We ran r2SCAN on Ac2O2(CO3) (Cmcm) and found that its hole mass (along b) is 1.3 m_e, its hole mass (along a) is 1.5 m_e and its hole mass (along c) is 5.5 m_e.

We ran r2SCAN on Y₈NiAg₂ (Cm, no. 8) and found that its resistivity times mean free path along worst axis is 49.0 ×10⁻¹⁶ Ω m² and its spin polarisation of current is -5 %.

When MgRuGa (Pmmm, no. 47) is calculated with r2SCAN, the states at the Fermi level per eV per atom of its element (Ru 4d) is 0.64, the states at the Fermi level per eV per atom of its element (Ga 4s) is 0.021 and the states at the Fermi level per eV per atom of its element (Ga 4p) is 0.18.

We ran r2SCAN+rVV10 on ordered Cs₀.₂₅Rb₀.₇₅HgBr₃ (R32, no. 155) and found that its formation energy is -1.02 eV per atom.